First-principles data

Calculations on the (110) surface of MgLaNiAl in Cmc21 (7.9 Å film) with HISS+SOC (remark: doubtful: it includes the strain energy of another functional's geometry) yield a surface energy of 1.34 J/m2. Calculations on cubic HfIr2Zn(110) in Fm-3m, cubic (11.0 Å slab) with optB86b-vdW (remark: doubtful: it includes the strain energy of another functional's geometry) yield a surface energy of 2.38 J/m2. Calculations on tetragonal MgZr2Ir3(101) in P4/mmm, tetragonal (12.4 Å slab) with r²SCAN yield a surface energy of 2.32 J/m2. With HSE06, we obtain for the (010) surface of LuSeO3F in P21/m (10.3 Å film) a surface energy of 0.45 J/m2. With r²SCAN+D3(BJ), we obtain for rhombohedral CdHgS2(10-10) in R-3m, rhombohedral (7.1 Å slab) a surface energy of 0.36 J/m2. With EAM (force field), we obtain for trigonal TiNiAl2(11-20) in P3m1, trigonal (5.6 Å slab) a surface energy of 1.28 J/m2. Calculations on hexagonal TiIrPt(11-20) in P63/mmc, hexagonal (8.7 Å slab) with PBEsol yield a surface energy of 2.16 J/m2. Calculations on hexagonal Ca2NCl(11-20) in P63/mmc, hexagonal (9.0 Å slab) with r²SCAN+D3(BJ) (remark: doubtful: it includes the strain energy of another functional's geometry) yield a surface energy of 1.21 J/m2. With rev-vdW-DF2, we obtain for the (11-20) surface of Ba2AuO2I in R-3m (6.5 Å film) (remark: doubtful: it includes the strain energy of another functional's geometry) a surface energy of 0.54 J/m2. Calculations on monoclinic Sr2Ag2In(010) in C2/c, monoclinic (12.2 Å slab) with MS-B86bl (remark: doubtful: it includes the strain energy of another functional's geometry) yield a surface energy of 0.64 J/m2. With SevenNet-0 (machine-learned potential), we obtain for rhombohedral Sc3S2(0001) in R-3c, rhombohedral (11.7 Å slab) a surface energy of 0.77 J/m2. Calculations on the (100) surface of MgZnGa in C2/m (11.3 Å film) with r²SCAN yield a surface energy of 0.87 J/m2. With r²SCAN+D3(BJ)-ATM, we obtain for monoclinic K2Na2ThO4(001) in C2/m, monoclinic (21.3 Å slab) a surface energy of 0.44 J/m2. Calculations on orthorhombic Zr2Ru3PdSi3(110) in Amm2, orthorhombic (7.1 Å slab) with HSE06 (remark: doubtful: it includes the strain energy of another functional's geometry) yield a surface energy of 2.18 J/m2. Calculations on triclinic InSb2Se(010) in P-1, triclinic (13.9 Å slab) with r²SCAN yield a surface energy of 0.05 J/m2. Calculations on tetragonal CrAg8(001) in I4/mmm, tetragonal (4.1 Å slab) with HSE06 (remark: doubtful: it includes the strain energy of another functional's geometry) yield a surface energy of 0.91 J/m2. Calculations on β-PbO2(110) in P42/mnm, tetragonal (10.6 Å slab) with SevenNet-l3i5 (machine-learned potential) yield a surface energy of 0.71 J/m2. Calculations on the (110) surface of ZrTiFe2 in P4/mmm (8.5 Å film) with r²SCAN yield a surface energy of 2.43 J/m2. Calculations on orthorhombic WAlO4(100) in Cmmm, orthorhombic (9.5 Å slab) with r²SCAN yield a surface energy of 2.76 J/m2. With PBEsol, we obtain for double perovskite Sr2CuWO6(100) (8.0 Å slab) a surface energy of 0.96 J/m2. With r²SCAN, we obtain for hexagonal Pd3Au3Ag(0001) in P63/m, hexagonal (11.7 Å slab) a surface energy of 1.14 J/m2. Calculations on tetragonal CaFeNiAs2(100) in I-4m2, tetragonal (7.9 Å slab) with WC (remark: not the ground state; doubtful: it includes the strain energy of another functional's geometry) yield a surface energy of 1.37 J/m2. With HISS, we obtain for rhombohedral Pt2NiAl4(10-10) in R-3m, rhombohedral (6.0 Å slab) (remark: doubtful: it includes the strain energy of another functional's geometry) a surface energy of 1.83 J/m2. Calculations on tetragonal ZrCd(100) in P4/nmm, tetragonal (9.2 Å slab) with r²SCAN yield a surface energy of 1.49 J/m2.